When a (0001)-oriented Co1 Cu1 surface [R-3m, no. 166] (t_film = 16.4 Å) is calculated with GGA-PBEsol, the surface energy is 1.7 J/m².
We ran HSE06 hybrid DFT on a (10-10)-oriented Ir1 Ni5 surface [P-62m, no. 189] (t_film = 11.3 Å) (remark: doubtful: it includes the strain energy of another functional's geometry) and found that its surface energy is 1.5 J/m².